DFT results

amorphous InGaZnO$_4$ generated with a cooling rate of 3 K/ps, In atom (neighbours O at 2.06, 2.13, 2.14, 2.14 and 2.31 Å; nearest metal Zn at 2.96 Å; 2.16 Å from the defect) at an O vacancy (charge +1; the missing O was bonded to 3 In; nearest metals In at 2.1 Å, In at 2.2 Å, In at 2.3 Å, Zn at 2.9 Å and Ga at 3.4 Å); DFT (r2SCAN) (remark: not checked against measurements; a learned potential made the glass; this method's Ga and In couplings were 30 to 70% too small in two measured radicals; the isotropic part lacks core polarization; this form is never the stable one in HSE06); ¹¹⁵In isotropic hyperfine coupling constant: 674 MHz; principal value of A(¹¹⁵In) with the smallest magnitude: 641 MHz; ¹¹⁵In A-tensor principal value (middle by absolute value): 643 MHz; largest-magnitude eigenvalue of the In-115 hyperfine matrix: 736 MHz